{"formula": "orthorhombic Zn2NBr", "sg": "Pna2_1, orthorhombic", "case": "(1 0 0)-oriented surface, 12.4 Å thick film", "xc": "PBEsol", "E_vac − E_CBM [eV]": 4.14}
{"formula": "trigonal GaBaNaF6", "sg": "P312, trigonal", "case": "Pb at the Na position, substituted fraction x = 1/6", "xc": "PBEsol", "net spin magnetisation per cell [μ_B]": 1, "maximum local spin moment [μ_B]": 0.185}
{"formula": "trigonal ordered PtS0.6Se1.2Te0.2", "sg": "P3m1, trigonal", "case": "neutral S interstitial, 45-atom host supercell", "xc": "rVV10", "N(E) within ~0.4 eV of E_F [states/eV per atom]": 0.278}
{"formula": "monoclinic ordered Sc2Te0.5Se0.5", "sg": "P2_1/m, monoclinic", "xc": "HSE06", "N(E) within ~0.4 eV of E_F [states/eV per atom]": 0.762}
{"formula": "YPt3As", "sg": "I4mm", "case": "(100) surface, 6.0 Å film", "xc": "r2SCAN", "mean nearest-neighbour (NN) spacing [Å]": 2.511, "vertical distance between the film's topmost and bottommost nuclei [Å]": 6.064, "minimum atomic pair distance r_min [Å]": 2.330}
{"formula": "orthorhombic MgGeN2", "case": "Mn at the Ge position, substituted fraction x = 1/8", "xc": "PET-OMat-S (machine-learned potential)", "substitution energy [eV]": 1.24}
{"formula": "tetragonal ordered Cd0.5Hg0.5BeTe2", "sg": "I-42m, tetragonal", "xc": "WC", "remark": "doubtful: it includes the strain energy of another functional's geometry", "formation energy from the elements [eV/atom]": -0.26}
{"formula": "rhombohedral PtFe5", "sg": "R-3m, rhombohedral", "case": "(11-20)-oriented surface, 7.7 Å thick film", "xc": "r2SCAN", "remark": "not the ground state", "work function φ [eV]": 4.04}
{"formula": "Hf2V3Pt", "sg": "R-3m", "case": "neutral Pt-on-Hf antisite, 24-atom cell", "xc": "TM", "N(E) within ~0.4 eV of E_F [states/eV per atom]": 1.046}
{"formula": "delafossite AlCuO2", "sg": "R-3m, rhombohedral", "case": "Cr at the Al position, substituted fraction x = 1/16", "xc": "HSE06", "substitution energy [eV]": 1.93}
{"formula": "tetragonal Rh8V", "sg": "I4/mmm, tetragonal", "case": "(1 0 0)-oriented surface, 8.0 Å thick film", "xc": "r²SCAN+SOC", "γ_surf [J m-2]": 2.63}
{"formula": "HfTiIr2Co2Zn2", "sg": "P-4m2", "case": "Ta substituting for Ti, 1 in 4", "xc": "HSE06", "N(E) within ~0.4 eV of E_F [states/eV per atom]": 0.331}